Simulation summary

Compound & Symmetry & Theory & Theoretical band gap [eV] \\
\hline
RbOH & Pbcm & DFT (r2SCAN) & 4.0 \\
Li2ZnO2 & P222 & hybrid DFT (HSE06) & 4.3 \\
Li2Se & Pnma & hybrid DFT (HSE06) & 4.1 \\
Sr2NiUO6 & P21/c & DFT (r2SCAN) & 1.4 \\
SrMgHf2O6 & R3 & PBE0 & 6.9 \\
Pb2PtI6 & P-1 & hybrid DFT (HSE06) & 2.0 \\
RhGe3P3 & Cm & hybrid DFT (HSE06) & 1.2 \\
Na5VO4F2 & P21 & DD-r2SCANH & 8.5 \\
Li15Gd2Cu3 & P4/mmm & DFT-PBE & 0.0 \\
TiPtZn2 & F-43m & hybrid DFT (HSE06) & 0.0 \\
Zn4Te3S & P-43m & DD-RSH-CAM with spin-orbit coupling & 2.2 \\
PH2F3 & R3 & r2SCAN+D4 & 7.1 \\
SrCoO3 & P42/mnm & r2SCAN+U & 0.0 \\
KSi2O4Cl & R-3m & r2SCAN+rVV10 & 4.0 \\
RbNa2P & Fm-3m & hybrid DFT (HSE06) & 1.6 \\
ThSbTe & I4/mmm & r2SCAN+rVV10 & 0.0 \\
Pb2PdBr6 & P21/c & hybrid DFT (HSE06) & 2.4 \\
BiBO3 & R3m & optB86b-vdW & 2.8 \\
KSbO2 & C2/c & DD-r2SCANH with spin-orbit coupling & 4.0 \\
tetragonal LiNH2 & - & DFT-PBE & 3.2 \\
Ag3CuF6 & P21/c & r2SCAN+rVV10 & 0.6 \\
MgInSe2 & I-4 & hybrid DFT (HSE06) & 0.6 \\
Be3As2 & P42/nmc & hybrid DFT (HSE06) & 1.2 \\
BaSr2Zr2O7 & I4/mmm & DFT (r2SCAN) & 3.7 \\
Na4BeO3 & Imm2 & hybrid DFT (HSE06) & 3.4 \\
CsK2FeH6 & I4/mmm & hybrid DFT (HSE06) & 3.1 \\
TlAgF6 & P-1 & hybrid DFT (HSE06) & 2.8 \\
SrLa2Ga2O7 & I4/mmm & DD-r2SCANH with spin-orbit coupling & 5.5 \\
CsKSn2Bi2 & P3m1 & hybrid DFT (HSE06) & 0.2 \\
NaMgI3 & R-3 & hybrid DFT (HSE06) & 4.4 \\
Si3H2(NH2)NCl6 & P1 & r2SCAN+D4 & 5.3 \\
RbPtBi & P213 & DFT-PBEsol & 0.0 \\